Calculated properties

Task: estimate the HSE06 hybrid DFT result for monoclinic ReSrO3 (C2/m).
Answer: computed min. direct gap 1.84 eV, computed electronic band gap E_g with SOC included 1.79 eV and computed smallest direct gap including spin–orbit coupling (SOC) 1.79 eV